Simulation summary

* Ag₃NbO₄ (space group Pmn2₁): r2SCAN + spin-orbit coupling spin splitting of the valence band 0.00 meV, conduction-band spin splitting Δ_c 0.00 meV
* Ca₃Au₄Al₄ (space group Immm): r2SCAN meta-GGA modulus of rigidity (G) 31.6 GPa, elastic modulus 84.0 GPa, lateral contraction ratio ν 0.33, mass density 7.48 g/cm^3, hydrostatic bulk modulus 81.9 GPa, universal anisotropy factor A_U 1.3
* KAgZrSe3 (space group Cmcm): r2SCAN+rVV10 mean net atomic charge of K from Bader analysis 0.82 e, mean net atomic charge of Ag from Bader analysis 0.14 e, mean net atomic charge of Zr from Bader analysis 2.05 e, mean net atomic charge of Se from Bader analysis -1.00 e
* BiAlCl₆ (space group P2₁/c): r2SCAN + spin-orbit coupling spin splitting of the valence band 0.00 meV, linear-in-k valence-band spin-splitting parameter 0.00 eV Å, conduction-band spin splitting Δ_c 0.00 meV, CB spin-splitting coefficient α 0.00 eV Å